Calculated properties

r2SCAN gives the (100) surface of CaAu2Zn5 [Immm] (9.5 Å film) a WF of 3.81 eV.
r2SCAN predicts that arsenic substituting for tin (8-fold site) in Y₂Sc₄Sn₃O₂ [I4/mmm, No. 139] (substitution level 1/9) has an energy of substitution of -1.37 eV.
HSE06 predicts that Pb₃ZnSSe₃ [Amm2, No. 38] has a harmonic mean of the directional hole effective masses of 0.371 m0.
HSE06 predicts that a (100) film of Pd2ZnIn2 (about 10 Å thick (on the ordered crystal's own axes), with Mg for the outermost In) has a computed energy gap of 0.00 eV.